Computed values

* MnNi6Zn [P4/mmm]: vdW-DF net moment 0.69 μB per atom
* FeCoCl3I [P1]: optB88-vdW net moment 1.17 μB per atom